{"formula": "Li5PS4Cl2", "sg": "Amm2", "case": "-3% uniaxial strain along [010]", "xc": "DFT (PBEsol)", "maximum distance from P to its first-shell neighbors [Å]": 2.055, "mean transverse strain ε_trans [%]": 0.903}
{"formula": "NaMoGa2F6", "sg": "Fm-3m, #225", "xc": "DFT (PBEsol)", "remark": "without LO-TO splitting", "highest phonon wavenumber at q = 0 (without LO–TO splitting) [cm^-1]": 553}
{"formula": "CsLiCdSe2", "sg": "Cm, #8", "xc": "DFT (PBEsol)", "remark": "doubtful: it relaxed to a cell whose proportions differ from the given one's by over 8%", "hole eff. mass (directional harmonic avg.) [m_0]": 0.657, "configurational energy (I-4m2 ordering taken as zero) [meV atom⁻¹]": 21.95}
{"formula": "Sc3Zr2Co2", "sg": "C2/m, #12", "xc": "DFT (PBEsol)", "theoretical energy band gap [eV]": 0.0}
{"formula": "Li3AgI4", "sg": "Amm2", "xc": "r2SCAN+D3(BJ)-ATM", "remark": "doubtful: it includes the strain energy of another functional's geometry", "configurational energy (I-42m ordering taken as zero) [meV atom⁻¹]": 0.458}
{"formula": "Ni4CoAl5", "sg": "P4/mmm", "xc": "r2SCAN+rVV10", "formation energy per atom [eV atom⁻¹]": -0.6}
{"formula": "Au6In2Sn", "sg": "C2/m, #12", "xc": "hybrid DFT (HSE06)", "DOS within ~0.2 eV of EF [states/eV per atom]": 0.255}
{"formula": "Pd8Cd", "sg": "I4/mmm", "xc": "SCAN+rVV10", "theoretical energy band gap [eV]": 0.0}